DFT results

With MACE-MPA-0 (machine-learned potential), we obtain for ZnHg2CdTe4 in Cm, #8 a bulk modulus B of 36 GPa.
Calculations on ZnGa3Ir4 in P4/mmm, #123 with GGA-PBEsol yield a bulk modulus B of 245 GPa.
With PET-MAD-S 1.6 (machine-learned potential), we obtain for V4AlSnC2 in P-6m2 a bulk modulus B of 151 GPa.
Calculations on CuW4 in I4/mmm, #139 with GGA-PBEsol yield a bulk modulus B of 285 GPa.
Calculations on LaHfAs2 in R-3m with GGA-PBEsol yield a bulk modulus B of 100 GPa.
With GGA-PBEsol, we obtain for Mo2CrNa3O6 in C2/m, #12 (remark: not the ground state) a bulk modulus B of 145 GPa.
Calculations on ZnFe6Si in P4/mmm, #123 with PET-OMat-S (machine-learned potential) yield a bulk modulus B of 135 GPa.
With PET-OMat-S (machine-learned potential), we obtain for Al2Ga3AsSb4 in Imm2, #44 a bulk modulus B of 48 GPa.
Calculations on CoCsO2 in P4/nmm, #129 with MACE-MPA-0+D3(BJ) (machine-learned potential) (remark: not the ground state) yield a bulk modulus B of 54 GPa.
Calculations on ZnCd4Se5 in I-4m2, #119 with GGA-PBEsol yield a bulk modulus B of 54 GPa.
With r²SCAN, we obtain for In4AlP5 in I-4m2 a bulk modulus B of 72 GPa.
Calculations on AlSc5N6 in P2/m, #10 with GGA-PBEsol yield a bulk modulus B of 217 GPa.
Calculations on Ga2Ru2YC in P4/mmm, #123 with PET-OMat-S (machine-learned potential) yield a bulk modulus B of 156 GPa.
With PET-MAD-S 1.6+D3(BJ) (machine-learned potential), we obtain for LiNa3H4Se4 in P1, #1 (remark: doubtful) a bulk modulus B of 13 GPa.
With GGA-PBEsol, we obtain for ZnHgMgTe3 in Pmm2, #25 a bulk modulus B of 42 GPa.
Calculations on Ga3InSe4I4 in P1, #1 with PET-OMat-S+D3(BJ) (machine-learned potential) yield a bulk modulus B of 15 GPa.
With PET-OMat-S (machine-learned potential), we obtain for HfTi2Os3Al6 in Imm2 a bulk modulus B of 170 GPa.
Calculations on Sn3Ti2C5 in R3m, #160 with GGA-PBEsol yield a bulk modulus B of 147 GPa.
Calculations on CuIr2Zr in P4/mmm, #123 with HSE yield a bulk modulus B of 234 GPa.
With rVV10, we obtain for Nb4Ti4Se3S in I4mm, #107 a bulk modulus B of 68 GPa.
With PET-OMat-S (machine-learned potential), we obtain for MgZnCdSe3 in P21 a bulk modulus B of 49 GPa.
Calculations on MgBa2SeO6 in Fm-3m, #225 with PET-OMAD-S (machine-learned potential) yield a bulk modulus B of 127 GPa.
With GGA-PBEsol, we obtain for VY2PO8 in I-4m2, #119 a bulk modulus B of 141 GPa.
With CAM-B3LYP, we obtain for ThMgLi2Te4 in P2/m, #10 a bulk modulus B of 32 GPa.